Calculated properties

[rev-vdW-DF2] Sc(CH3NCH2)(N(CH3)2) adsorbed on Sc/Si-terminated ScSi(010) (axes c < a < b): shortest interfacial Sc–Si bond, adsorbate Sc to surface Si = 2.60 Å, shortest scandium-scandium bond from adsorbate to surface = 3.20 Å, shortest interfacial C–Sc bond, adsorbate C to surface Sc = 2.46 Å, shortest interfacial N–Sc bond, adsorbate N to surface Sc = 2.19 Å, r_max(Sc–C), adsorbate-internal bonds = 2.70 Å, r_max(Sc–N), adsorbate-internal bonds = 2.16 Å